TM gives a neutral missing boron atom in BaBiBO4 in P-1, no. 2 (supercell size: 28 atoms) a net spin moment of the cell of 1 μB and a largest spin moment on one atom of 0.518 μB.
AM05 predicts that hafnium replacing copper in CuPN2 in I-42d, no. 122 (sublattice concentration 1/10) (remark: doubtful: the moment doesn't fit the electron count, so bands are partly filled on this k-mesh) has a net spin moment of the cell of 1.965 μB and a largest spin moment on one atom of 0.749 μB.